Calculated properties

We ran HSE06 on r²SCAN geometries on an H atom (neighbours In at 1.92 Å (which has 4 O), In at 1.97 Å (4 O); nearest O at 2.69 and 2.72 Å) at an O vacancy holding one H (charge +1; as H on metal; the missing O was bonded to 3 In; nearest metals In at 2.2 Å, In at 2.2 Å, In at 3.0 Å, Zn at 3.2 Å and In at 3.7 Å) in amorphous InGaZnO4 of low density (4.75 g/cm³) (remark: such values missed their lab check, which had only other elements; a learned potential made the glass) and found that its ²H quadrupole coupling constant C_Q is 0.050 MHz and its quadrupolar asymmetry parameter η_Q is 0.29.
We ran HSE06 on r²SCAN geometries on an H atom (of a hydroxyl; nearest O at 1.033 and 1.49 Å; its O has Ga at 1.99 Å (which has 5 O), In at 2.23 Å (4 O), In at 2.33 Å (6 O)) at an O vacancy holding two H (charge +2; as one H on metal and a hydroxyl; the missing O was bonded to 3 In and 1 Zn; nearest metals In at 1.9 Å, In at 2.3 Å, Zn at 2.6 Å, In at 2.8 Å and In at 3.4 Å) in a-InGaZnO (In:Ga:Zn = 10:1:1) (remark: such values missed their lab check, which had only other elements; a learned potential made the glass) and found that its ²H quadrupole coupling constant C_Q is 0.126 MHz and its quadrupolar asymmetry parameter η_Q is 0.04.
We ran LAK on r²SCAN geometries on an H atom (neighbours In at 1.89 Å (which has 5 O), In at 1.93 Å (4 O); nearest O at 2.46 and 2.58 Å) at an O vacancy holding two H (charge 0; as two H on metals; the missing O was bonded to 3 In; nearest metals In at 1.9 Å, In at 2.2 Å, In at 2.3 Å, Zn at 2.9 Å and Zn at 3.2 Å) in a-InGaZnO (In:Ga:Zn = 4:2:3) (remark: such values missed their lab check, which had only other elements; a learned potential made the glass) and found that its ²H quadrupole coupling constant C_Q is 0.071 MHz and its quadrupolar asymmetry parameter η_Q is 0.05.
We ran LAK on r²SCAN geometries on an H atom (of a hydroxyl; nearest O at 0.971 and 2.73 Å; its O has Zn at 1.99 Å (which has 4 O), Zn at 2.08 Å (4 O), In at 2.35 Å (6 O)) at interstitial H (charge -1; as a hydroxyl; nearest metals Zn at 2.4 Å, Zn at 2.5 Å, In at 2.7 Å, Zn at 2.9 Å and Zn at 3.3 Å) in a-InGaZnO (In:Ga:Zn = 5:1:6) (remark: such values missed their lab check, which had only other elements; a learned potential made the glass; it may ionize in a larger cell; metals trap two of the electrons, and in HSE06 such forms are almost never as stable as charge +1) and found that its ²H quadrupole coupling constant C_Q is 0.289 MHz and its quadrupolar asymmetry parameter η_Q is 0.01.